First-principles data

W(110) (clean surface), reaction C7H18NSi* → CH2* + C6H16NSi* at a full inhibitor layer of (diethylamino)trimethylsilane (bound by SiMe3(NEt2) → SiC7H18N* + ½ H2; 2.0 per nm²), 1.48 nm² supercell / transition-state theory on r2SCAN+rVV10 (remark: this method missed its lab check on layers' densities and losses; the products may lie far above their lowest places; with estimated vibrations) / log10 of the reverse rate constant in s⁻¹ (250 °C) 6.7
clean TiN(100) surface, reaction [C2H5S]* + Mo(CO)6 → [C2H5S]Mo(CO)5* + CO at a full inhibitor layer of ethanethiol (bound by EtSH → C2H5S* + ½ H2; 5.0 per nm²), less one molecule per cell,, lateral cell area 1.78 nm², under 10 Pa of gas / transition-state theory on r2SCAN+rVV10 (remark: not checked against measurements; other bonds change too; with estimated vibrations) / log10 of the reverse rate constant in s⁻¹ (250 °C) 10.0
amorphous Si3N4 surface with 4.3 F atoms and 4.3 NH groups per nm², reaction N-H* + Ru(EtCp)2 → N-Ru(EtCp)* + EtCpH (Ru(EtCp)2 = bis(ethylcyclopentadienyl)ruthenium), lateral cell area 1.16 nm², under 10 Pa of gas / transition-state theory on rev-vdW-DF2//r2SCAN+rVV10 (remark: this method missed its lab check on sticking probabilities; its edge-sharing tetrahedra may be unusually reactive; one patch of a glass that a learned potential made; the slab has a lower form) / log10 of the reverse rate constant in s⁻¹ (250 °C) 5.0
Mo(110) (clean surface), reaction [C6H12BO2]* + MoO2Cl2 → Cl* + [C6H12BO2]MoO2Cl* at a full inhibitor layer of pinacolborane (bound by HBpin → BC6H12O2* + ½ H2; 2.6 per nm²), lateral cell area 1.54 nm², under 10 Pa of gas / transition-state theory on rev-vdW-DF2//r2SCAN+rVV10 (remark: not checked against measurements; from a constrained structure, not a true saddle; the top may be a constrained point on the way into the layer; with estimated vibrations) / log10 of the reverse rate constant in s⁻¹ (400 °C) -16.6 / log10 of the reaction probability per collision (400 °C) -9.2
Ru(0001) (clean surface), reaction Cu(hfac)2 → C10HCuF12O4* + H* (by C-H scission; Cu(hfac)2 = bis(hexafluoroacetylacetonato)copper) at a full inhibitor layer of (dimethylamino)trimethylsilane (bound by SiMe3(NMe2) → SiC5H14N* + ½ H2; 1.9 per nm²), lateral cell area 1.57 nm², under 10 Pa of gas / transition-state theory on rev-vdW-DF2//r2SCAN+rVV10 (remark: not checked against measurements; an unconfirmed saddle; the inhibitors move aside, over an unknown barrier; with estimated vibrations) / log10 of the reverse rate constant in s⁻¹ (250 °C) 7.0 / log10 of the reaction probability per collision (250 °C) -4.8
amorphous HfO2 with 6.7 OH/nm², reaction C6H6O3P* + H* → C6H6 + HO3P* at a full inhibitor layer of phenylphosphonic acid (bound by PhPO3H2 + OH* → PC6H5O3* + H* + H2O; 3.3 per nm²), 1.19 nm² supercell / transition-state theory on ωB97M-V//r2SCAN+rVV10 (remark: r2SCAN+rVV10 missed its lab check on layers' densities and losses; one patch of a glass that a learned potential made; other bonds change too) / log10 of the reverse rate constant in s⁻¹ (250 °C) 6.2 / Arrhenius activation energy of desorption of the gaseous product (250 °C) 0.58 eV / log10 of the rate constant of desorption of the gaseous product in s⁻¹ (250 °C) 10.0
Cu(111) (clean surface), reaction Ru(EtCp)(dmpd) → C14H19Ru* + H* (by C-H scission; Ru(EtCp)(dmpd) = (2,4-dimethylpentadienyl)(ethylcyclopentadienyl)ruthenium) at a full inhibitor layer of 3-hexyne (bound by hexyne → C6H9* + ½ H2; 2.7 per nm²), lateral cell area 1.48 nm², under 10 Pa of gas / transition-state theory on optB88-vdW//r2SCAN+rVV10 (remark: not checked against measurements; a product has no bond to the surface, and might desorb; an unconfirmed saddle; the inhibitors move aside, over an unknown barrier; with estimated vibrations) / log10 of the reverse rate constant in s⁻¹ (250 °C) 9.0
wurtzite CoO(0001) with 5.7 bridging OH per nm² (a model of cobalt's native oxide), reaction O-H* + SiMe2(NMe2)2 → O-SiMe2(NMe2)* + HNMe2 (SiMe2(NMe2)2 = bis(dimethylamino)dimethylsilane), 1.40 nm² cell, gas at 10 Pa / transition-state theory on rev-vdW-DF2//r2SCAN+rVV10 (remark: this method missed its lab check on sticking probabilities; a lower path may exist; this method nearly closes the oxide's gap; with estimated vibrations) / log10 of the reverse rate constant in s⁻¹ (250 °C) -1.4 / log10 of the reaction probability per collision (250 °C) -8.9